Calculations on Mn<sub>3</sub>Ga<sub>4</sub> in C2/m, No. 12 with r2SCAN+DMFT at 600 K with a fixed double counting yield a relative change in resistivity for a tenfold reduction in the assumed scattering rate of 1 %, a DMFT-calculated S²/ρ in the PM phase at 600 K of 0.0 μW/(cm K²) and a κ<sub>e</sub>(600 K) from paramagnetic DMFT of 8.2 W m⁻¹ K⁻¹. Calculations on MnFe<sub>2</sub>B<sub>4</sub> in Immm, No. 71 with r2SCAN+DMFT at 600 K with a fixed double counting yield a relative change in resistivity for a tenfold reduction in the assumed scattering rate of 16 %, a DMFT-calculated S²/ρ in the PM phase at 600 K of 0.0 μW/(cm K²) and a κ<sub>e</sub>(600 K) from paramagnetic DMFT of 12.2 W m⁻¹ K⁻¹. With r2SCAN+DMFT at 600 K with a fixed double counting, we obtain for TiMn2 in P63/mmc a relative change in resistivity for a tenfold reduction in the assumed scattering rate of 48 %. Calculations on Mn5Fe in Cmmm with r2SCAN+DMFT at 600 K with a fixed double counting yield a relative change in resistivity for a tenfold reduction in the assumed scattering rate of 5 %, a DMFT-calculated S²/ρ in the PM phase at 600 K of 0.0 μW/(cm K²) and a κ<sub>e</sub>(600 K) from paramagnetic DMFT of 13.4 W m⁻¹ K⁻¹. Calculations on Fe<sub>3</sub>Co<sub>4</sub>Al in P4/mmm, No. 123 with r2SCAN+DMFT at 600 K with a fixed double counting yield a relative change in resistivity for a tenfold reduction in the assumed scattering rate of 7 %, a DMFT-calculated S²/ρ in the PM phase at 600 K of 0.7 μW/(cm K²) and an electronic thermal conductivity at 600 K from DMFT of 11.4 W m⁻¹ K⁻¹. With r2SCAN+DMFT at 600 K with a fixed double counting, we obtain for Fe<sub>6</sub>Ga<sub>2</sub>B in Fm-3m, No. 225 (double counting: fixed, bands: r2scan, kelvin: 600) a relative change in resistivity for a tenfold reduction in the assumed scattering rate of 9 %, a DMFT-calculated S²/ρ in the PM phase at 600 K of 0.0 μW/(cm K²) and a κ<sub>e</sub>(600 K) from paramagnetic DMFT of 11.6 W m⁻¹ K⁻¹. Calculations on Cu2Sb-type MnAlGe in P4/nmm (j: 0.6, double counting: fixed, bands: r2scan, kelvin: 600) with r2SCAN+DMFT at 600 K with J = 0.6 eV and a fixed double counting yield a relative change in resistivity for a tenfold reduction in the assumed scattering rate of 4 %, a DMFT-calculated S²/ρ in the PM phase at 600 K of 0.6 μW/(cm K²) and a κ<sub>e</sub>(600 K) from paramagnetic DMFT of 5.2 W m⁻¹ K⁻¹. With r2SCAN+DMFT at 600 K with a fixed double counting, we obtain for Fe<sub>2</sub>Ga in Pnma, No. 62 a relative change in resistivity for a tenfold reduction in the assumed scattering rate of 4 %, a DMFT-calculated S²/ρ in the PM phase at 600 K of 0.1 μW/(cm K²) and an electronic thermal conductivity at 600 K from DMFT of 10.9 W m⁻¹ K⁻¹. With r2SCAN+DMFT at 600 K with a fixed double counting, we obtain for TiFeNi<sub>6</sub> in P4/mmm, No. 123 a relative change in resistivity for a tenfold reduction in the assumed scattering rate of 32 % and a κ<sub>e</sub>(600 K) from paramagnetic DMFT of 11.3 W m⁻¹ K⁻¹. Calculations on MnNiSi<sub>2</sub> in P2<sub>1</sub>, No. 4 with r2SCAN+DMFT at 600 K with a fixed double counting yield a relative change in resistivity for a tenfold reduction in the assumed scattering rate of 39 % and a κ<sub>e</sub>(600 K) from paramagnetic DMFT of 4.6 W m⁻¹ K⁻¹. Calculations on TmMn6Ge6 in P6/mmm with r2SCAN+DMFT at 600 K with a fixed double counting yield a relative change in resistivity for a tenfold reduction in the assumed scattering rate of 5 %, a DMFT-calculated S²/ρ in the PM phase at 600 K of 0.1 μW/(cm K²) and a κ<sub>e</sub>(600 K) from paramagnetic DMFT of 7.9 W m⁻¹ K⁻¹. Calculations on FeCo<sub>5</sub>Ga<sub>4</sub> in R-3m, No. 166 (double counting: fixed, bands: r2scan, kelvin: 600) with r2SCAN+DMFT at 600 K with a fixed double counting yield a relative change in resistivity for a tenfold reduction in the assumed scattering rate of 27 % and a κ<sub>e</sub>(600 K) from paramagnetic DMFT of 9.5 W m⁻¹ K⁻¹.